Calculated properties

Calculations on yttrium scandate (No. 11) with GW (G₀W₀@r2SCAN) yield a computed smallest valence-to-conduction band gap at the same k-point of 5.863 eV.
With GW (G₀W₀@HSE06), we obtain for In4Ga3AlSb8 (No. 115) a computed smallest valence-to-conduction band gap at the same k-point of 0.765 eV.
With evGW0@r2SCAN, we obtain for Ca2SnGeS4 (No. 10) (constrained to the Ca2SnGeSe4 lattice) a computed smallest valence-to-conduction band gap at the same k-point of 2.139 eV.
With r2SCAN+rVV10, we obtain for ZnN6 (No. 14) (+0.5% (100) biaxial strain) a computed smallest valence-to-conduction band gap at the same k-point of 4.278 eV.